formula; case; method; remark; harmonic ΔG_ads at 200 °C, 10 Pa [eV]; harmonic ΔG_ads at 300 °C, 10 Pa [eV]; harmonic ΔG_ads at 400 °C, 10 Pa [eV]
MoOI₄ adsorbed on the Mo(321) surface; -; RPBE//rev-vdW-DF2; "the same calculation in rev-vdW-DF2 missed its lab check on binding energies; some starts fell apart, so it may be short-lived"; -4.37; -4.08; -3.78
HCN adsorbed on the Ru(101̄5) surface; -; optB88-vdW//rev-vdW-DF2; the same calculation in rev-vdW-DF2 missed its lab check on binding energies; -1.25; -0.99; -0.73
MoF6 adsorbed on Si-terminated tetragonal MoSi2(112); -; rev-vdW-DF2; this method missed its lab check on binding energies; -1.36; -1.14; -0.92
Zn(C2H5)(hfac) adsorbed on Rh(111); hfac: hexafluoroacetylacetonate; optB88-vdW//rev-vdW-DF2; the same calculation in rev-vdW-DF2 missed its lab check on binding energies; -1.16; -0.84; -0.52
SiBr3N(CH3)2 adsorbed on Si-terminated C49-TiSi2(021) (axes a < c < b); -; optB88-vdW//rev-vdW-DF2; the same calculation in rev-vdW-DF2 missed its lab check on binding energies; 0.57; 0.86; 1.14